Calculated properties

Crystal  Symmetry  Functional  net magnetic moment μ [μB per atom]
CsPbMn2Cl8  P-3  r2SCAN+U+rVV10  0.75
LiCaPuF₈  #5  DFT (r2SCAN)  0.27
NaCuCl3  P-1  r2SCAN+U+rVV10  0.00
K2BaNpS4  P2/m  r2SCAN+rVV10  0.38
TaVPt₂  #123  DFT (r2SCAN)  0.00
CrFeNi  #107  DFT (r2SCAN)  0.01
MnCu6Zn  P-6m2  DFT (r2SCAN)  0.00
Li₆Mn₅SbO₁₂  #5  r2SCAN+U  0.00
Nb₃Co₅  #65  DFT (r2SCAN)  0.61
GdFe5P3  Pnma  DFT (r2SCAN)  0.00
Hf3ZrNb8  R3m  DFT (r2SCAN)  0.11
VWO₄  #60  r2SCAN+U  0.50
BaYb₂Se₄  #62  r2SCAN+rVV10  0.00
Zr₆Co₅Ni  #71  DFT (r2SCAN)  0.33
Li₄CuNpO₆  #5  DFT (r2SCAN)  0.00
Na5RuO5  C2/m  DFT (r2SCAN)  0.00
TiPd₅Zn₄  #123  DFT (r2SCAN)  0.00
Sr₂NiAgAs₂  #187  DFT (r2SCAN)  0.02
TiAg₂Zn₄  #65  DFT (r2SCAN)  0.15
MnCr₂Se₄  #227  DFT (r2SCAN)  1.57
Am₂TiO₃  #71  r2SCAN+U  0.00
MnRu₂Rh₉  #2  DFT (r2SCAN)  0.00
Sc₃HfZn₂  #123  DFT (r2SCAN)  0.00
Sr₅Ag₂Zn  #140  DFT (r2SCAN)  0.01
PtAuF₆  #2  DFT (r2SCAN)  0.00
Cs3ScPu2Te6  C2/m  r2SCAN+rVV10  0.00
LiRa₂Fe₂N₃  #15  DFT (r2SCAN)  0.00
CePdGa₃  #63  DFT (r2SCAN)  0.00
Y₃Zr₃CuTe₂  #189  DFT (r2SCAN)  0.08
RbTlTcBr₆  #15  r2SCAN+rVV10  0.00
Ni₃Ir₇  #12  DFT (r2SCAN)  0.49
Cs2UCl7  C2/c  r2SCAN+U  0.10